DFT results

Zr3CN2 (No. 182) by PBE (remark: doubtful: it includes the strain energy of another functional's geometry) → enthalpy of mixing ΔH_mix from the P63/mmc end members ZrN and ZrC 5.391 meV per atom
Cu2InAlO4 (C2/m), (010) surface, 6.1 Å film by PBEsol → mean nearest-neighbour (NN) spacing 1.858 angstrom, separation of the film's two opposite outermost atomic planes 4.737 angstrom, shortest interatomic distance 1.765 angstrom
Sn2SeS (P4/mmm) by r2SCAN (remark: doubtful: the cell and its end members may not have kept one structure) → enthalpy of mixing ΔH_mix from the Fm-3m end members SnSe and SnS 14.12 meV per atom
Pt3S2Se4 (No. 164) by PBE → D(E) averaged from about 0.4 eV below to about 0.4 eV above EF 0.212 states/eV per atom
alpha-zirconium, (0001) surface plane, 12.9 Å thick by PBEsol → specific surface energy 1.73 J m-2 [observed: Zr (α (hcp), P63/mmc): mean surface energy 1.9 J/m²]
TiMoSi2 (No. 31) by LDA → D(E) averaged from about 0.4 eV below to about 0.4 eV above EF 0.611 states/eV per atom
HfTa3Se3O5 (No. 25) by PBEsol → mean nearest-neighbour (NN) distance of selenium for a coordination number of 3 2.581 angstrom
Pb3Sn2S4Se (Cm), Bi substituting for Sn (next to 3 S and 3 Se), 1 in 6 by PBE → length of lattice vector a 7.313 angstrom, lattice parameter b 4.183 angstrom, cell length c 17.75 angstrom, average bond length at the dopant site (6 nearest neighbors) 2.935 angstrom, relative variation of the volume per atom 0.167 %
ordered W0.8Mo0.2 (No. 69), (010) surface plane, 4.5 Å thick by PBE → specific surface energy 3.03 J m-2
YSc2AlN4 (C2/m) by PBE → effective mass of electrons 0.30 mₑ
NiZnInBi (No. 156) by AM05 → D(E) averaged from about 0.2 eV below to about 0.2 eV above EF 0.397 states/eV per atom, mean carrier speed at the Fermi energy 8.045 10⁵ m/s
Pb3C2Ge (No. 156) by LDA (remark: doubtful: it includes the strain energy of another functional's geometry) → enthalpy of formation 1.25 eV atom⁻¹